Simulation summary

ordered Hf<sub>0.875</sub>Ti<sub>0.125</sub>SnO<sub>4</sub> (space group Fmmm, #69); HSE06 with spin-orbit coupling; energy gap E<sub>g</sub> from the HSE06 hybrid functional with spin–orbit interaction 4.04 eV; VB-edge spin splitting Δ<sub>v</sub> from HSE06 0.000 meV; linear-in-k spin-splitting parameter of the valence band edge from HSE06 0.00 eV Å; Rashba contribution to the spin texture at the valence band edge (HSE06) 0.00 %; CBM spin splitting (HSE06) 0.000 meV; coefficient of the k-linear term in the conduction-band-edge spin splitting calculated with HSE06 0.00 eV Å